Calculated properties

Compound; System; Functional; Remark; Result
amorphous HfO2 with 6.7 OH per nm²; "reaction O-H* + HfCpCl3 → O-HfCl3* + CpH (HfCpCl3 = trichloro(cyclopentadienyl)hafnium) at a full inhibitor layer of bis(dimethylamino)dimethylsilane (bound by SiMe2(NMe2)2 + H* → SiC4H12N* + C2H7N; 1.7 per nm²), less one molecule per cell,, 1.19 nm² cell, gas at 10 Pa"; transition-state theory on r²SCAN+rVV10; "not checked against measurements; a higher saddle may lie on the way; an unconfirmed saddle; one patch of a glass that a learned potential made; other bonds change too; with estimated vibrations"; "Arrhenius activation energy referenced to the adsorbed state at 250 °C 0.45 eV; log10 of the pre-exponential factor for the reaction from the adsorbed state in s⁻¹ at 250 °C 13.1; log10[k(250 °C)/s⁻¹] for the adsorbed precursor state reacting 8.8; log10 of the reactive uptake coefficient at 250 °C -0.1"
Si in place of one Ti atom 4.6 Å below the Si/Ti-terminated C54-TiSi2(131) surface; axes a < b < c; rev-vdW-DF2; -; "signed vertical distance of Si above the clean slab's top atoms -4.70 Å; off-center displacement of Si 0.22 Å; Si–Si separation to the closest silicon atom 2.44 Å; net Bader charge of Si -0.04 e; maximum host-atom displacement 0.22 Å"
the reaction PH* → H* + P* on Rh(111); -; r²SCAN+rVV10//rev-vdW-DF2; "not checked against measurements; the slab's lower magnetic state isn't used"; reaction energy E_rxn, non-interacting separate adsorbates -0.60 eV
reaction CoCp(CO)2* + H* → Co(CO)2* + CpH* on Co/Si-terminated CoSi2(110); -; rev-vdW-DF2; "this method missed its lab check; the saddle is only one stage's, and another may be higher; DFT didn't follow the whole path"; E_act vs. separately adsorbed reactants 0.77 eV
solid Ti(C8H11)Br3 (C8H11 has SMILES Cc1cc[c-](C)c1C); molecular crystal, space group P-1, 2 formula units per primitive cell; rev-vdW-DF2; "this method missed its lab check on differences between like compounds; this functional's sublimation energies depend on the pseudopotentials"; "ΔE_sub (static, no vibrations) 107.3 kJ/mol; Δ_subH at 298 K 103.2 kJ/mol; energy cost of breaking up the lattice into free molecules without geometry relaxation 109.8 kJ/mol; energy change upon gas-phase geometry optimization of a molecule extracted from the crystal -2.5 kJ/mol"
fluorinated β-Ga₂O₃(010) with 11.6 F/nm²; reaction GaBr2* + F* + SiBr4(g) → GaBr3* + SiFBr3(g) at a top Ga atom (originally bonded to 3 F and 2 O), 1.37 nm² cell; HSE06-D3(BJ)//r²SCAN+rVV10; "not checked against measurements; a state may be metastable; the surface is metastable, as it has a lower form"; ligand-uptake reaction energy -0.40 eV
the gas-phase dissociation CF3CF=CHF⁺ → CHFCFCF2 + F⁺; parent molecule: (Z)-1,2,3,3,3-pentafluoropropene; ωB97M-V//ωB97X-D3(BJ); not checked against measurements; D(0 K) 12.05 eV
biaxially strained (−1.5%) clean Si(001)-(2×1); reaction Te (adatom) + Si (top layer) → Te (top layer) + Si (adatom) (an adatom's exchange into the top layer), 2.29 nm² cell; r²SCAN+rVV10; -; "ΔZPE‡ -0.04 eV; ZPE contribution to the reaction energy ΔE -0.03 eV"
otherwise H-covered Si0.75Ge0.25(001)-2×1, strained to the lattice of Si (−1.0%); reaction SiH2Cl2(g) → SiH2Cl* + Cl* (dissociative adsorption) at the two atoms of one dimer (bare Ge and bare Ge), 2.36 nm² cell; RPBE//r²SCAN+rVV10; "not checked against measurements; one random arrangement of the alloy"; "E_ads before reaction (negative = bound) 0.08 eV; ΔE_rxn from the separated reactants to the product -0.80 eV"
elementary step CHNH* → HCN* + H* on the Ru/Si-terminated (110) surface of RuSi in the CsCl structure type; -; rev-vdW-DF2; -; "N–H distance in the transition state, breaking bond 1.49 Å; magnitude of the imaginary frequency at the transition state in the rigid-slab approximation 1033 1/cm; Bader charge on the adsorbate in the transition state (net) -1.41 e; change in forward activation energy on including zero-point energy -0.20 eV"
bare (110) face of molybdenum; "reaction C5H7O2* + H2O → Hacac + OH* at a full inhibitor layer of acetylacetone (enol) (bound by Hacac → C5H7O2* + ½ H2; 3.3 per nm²), 1.54 nm² cell, gas at 10 Pa"; transition-state theory on rev-vdW-DF2//r²SCAN+rVV10; "r2SCAN+rVV10 missed its lab check on layers' densities and losses; the reference surface relaxed to a lower form; with estimated vibrations"; "Arrhenius desorption energy E_des of the gaseous product, T = 250 °C 1.33 eV; decadic logarithm of the rate constant for release of the gaseous product from the surface in s⁻¹ at 250 °C 7.9"
tetragonal ZrO₂ (P42/nmc) with Ce on 6.25% of cation sites in a layer-by-layer filling of adjacent cation planes normal to the polar phase's c axis; stress-free, Zr30Ce2O64 cell; HSE06 on r²SCAN+rVV10 geometries; not checked against measurements; "highest occupied level relative to that of the polar Pca2_1 phase, aligned at the anions -0.20 eV; conduction band minimum relative to that of the polar Pca21 phase (aligned at the anions) 0.01 eV"
reduced-density amorphous InGaZnO₄ (ρ = 5.53 g cm⁻³); O atom (bonded to 1 In, 1 Ga and 1 Zn at 1.89 to 2.10 Å), defect-free, quenched sample 2; r2SCAN; "such values missed their lab check; a learned potential made the glass; the sign means little, as η is near 1"; "¹⁷O quadrupolar coupling constant C_Q 3.77 MHz; quadrupolar asymmetry 0.92"
gas-phase reaction TaF₅ + CH₃OH → Ta(CH₃O)F₄ + HF; -; ωB97X-D3(BJ); -; "singlet TS entropy relative to isolated reactants (T = 298 K, p = 1 bar) -155.0 J/(mol K); ΔE_ZPE (singlet TS minus separated reactants) -1.4 kJ/mol"
polycrystalline RhAl (CsCl structure) interconnect line with a 1 nm insulating liner; trench twice as deep as wide, 295 K, diffuse walls, no grain boundaries; LAK + a Boltzmann-Landauer line model; "not checked against measurements; some of the line model's inputs missed their lab checks"; normalized line resistance R/L for a 12 nm trench width 810 Ω/μm
NH₂NH* → NH₂N* + H* on W(110); -; r²SCAN+rVV10//rev-vdW-DF2; not checked against measurements; reaction energy E_rxn, non-interacting separate adsorbates -0.81 eV